Compound	Symmetry	Method	Remark	Bulk/shear modulus ratio	Longitudinal sound velocity [km/s]	S-wave velocity V<sub>S</sub> [km/s]	Average elastic wave velocity v<sub>m</sub> [km/s]	Debye temperature (Θ<sub>D</sub>) [K]	Minimum lattice thermal conductivity κ<sub>min</sub> [W/m-K]
Hf2Rh9Sn	P4/mmm	r2SCAN	metallic, and in good metals electrons carry most of the heat	2.10	5.44	2.93	3.27	395	1.0